Calculated properties

r2SCAN run on ZrAuGa2 in P4/mmm, neutral Au vacancy, periodic cell with 32 atoms finished: average outward displacement of the defect's nearest neighbors = -0.046 Å, largest displacement magnitude among host-lattice atoms = 0.066 Å
r2SCAN run on Ru6ZnSi5 in C2/m, neutral Zn antisite on the Si site (site 2 of 3), periodic cell with 24 atoms finished: average outward displacement of the defect's nearest neighbors = 0.065 Å, largest displacement magnitude among host-lattice atoms = 0.086 Å
r2SCAN run on PtAu in P4/nmm, neutral Au antisite on the Pt site, periodic cell with 36 atoms finished: average outward displacement of the defect's nearest neighbors = 0.017 Å, largest displacement magnitude among host-lattice atoms = 0.020 Å
PBEsol run on BaGdAuSe3 in Cmcm, neutral Se vacancy (next to 2 Au, 2 Ba and 2 Gd), 36-atom cell finished: average outward displacement of the defect's nearest neighbors = -0.249 Å, largest displacement magnitude among host-lattice atoms = 0.828 Å